First-principles data

Task: estimate the SevenNet-l3i5 (machine-learned potential) result for the S_{Se} defect (3-fold site) in Sb3Se4 in R-3m, #166 (1 of 16 replaced) (remark: doubtful: it includes the strain energy of another functional's geometry).
Answer: ΔE_sub 0.11 eV

Q: What does SevenNet-l3i5 (machine-learned potential) give for InZnLa6 in I4/mmm, #139 (remark: doubtful: it relaxed to a cell whose proportions differ from the given one's by over 8%)?
A: The shear modulus (VRH average) is 7.13 GPa, the isotropic Young's modulus in the Voigt–Reuss–Hill (VRH) scheme is 20.08 GPa, the elastic constant C11 is 48.16 GPa, the elastic constant C12 is 28.20 GPa, the elastic constant C13 is 32.86 GPa and the elastic constant C33 is 41.95 GPa.

Task: estimate the PBEsol result for the (10-10) surface of La2CrAl3 in P63/mmc (9.9 Å film).
Answer: mean density of states in a window of roughly ±0.2 eV centred on E_F 0.815 states/eV per atom, degree of spin polarisation around E_F -7.92 % and max. atomic spin moment m_s 3.033 μ_B

Q: What does rVV10 give for the As_{S} defect (site 2 of 3) in Pt4SnS3Se7 in P3m1, #156 (1 of 12 replaced)?
A: The mean density of states in a window of roughly ±0.4 eV centred on E_F is 0.261 states/eV per atom.